Calculated properties

With PBEsol, we obtain for Ca2TiTaO6 in P4/mmm (at 12 GPa) a volume of 11 Å³ per atom.
Calculations on LiNiO2 (lithium nickel oxide) in No. 123 with PET-OMat-S (machine-learned potential) yield a volume of 8 Å³ per atom.
Calculations on ordered Sc0.5In0.5N in No. 123 with rev-vdW-DF2 yield a volume of 12 Å³ per atom.
With PBEsol, we obtain for ordered Cd0.1Zn0.9 in No. 38 a volume of 15 Å³ per atom.